{"compound": "orthorhombic GdPd", "space_group": "#63", "system": "-1% uniaxial strain along [010]", "method": "DFT (PBEsol)", "maximum first-shell bond length around gadolinium [Å]": 2.984, "strain averaged over the two transverse directions [%]": 0.368}
{"compound": "GdCoNi4", "space_group": "Cmmm", "system": "+0.5% uniaxial strain along [100]", "method": "DFT (PBEsol)", "maximum first-shell bond length around gadolinium [Å]": 3.135, "strain averaged over the two transverse directions [%]": -0.137}
{"compound": "GdYGe2", "space_group": "Amm2", "system": "+0.5% biaxial strain in the (100) plane", "method": "DFT (PBEsol)", "maximum first-shell bond length around gadolinium [Å]": 3.213, "εzz (z normal to the (100) plane) [%]": -0.304}
{"compound": "orthorhombic GdNi", "space_group": "#63", "system": "-3.6% uniaxial strain along [001]", "method": "DFT (PBE)", "maximum first-shell bond length around gadolinium [Å]": 3.058, "strain averaged over the two transverse directions [%]": 1.739}